First-principles data

formula & symmetry & method & result \\
\hline
CsBaFe$_{3}$F$_{12}$ & C2/c & r2SCAN+U & enthalpy of formation -3.01 eV atom⁻¹ \\
lead selenide (PbSe) & I4/mmm & r2SCAN shifted to the HSE06 gap + SOC & computed absorption onset energy minus bandgap 0.30 eV; energy at which direct absorption first reaches 10 per micrometre 1.37 eV; α$_{direct}$ at λ = 589 nm 33 per μm; ideal solar conversion efficiency of a 0.5 micron thick PV cell without phonon-assisted absorption 21.6 % \\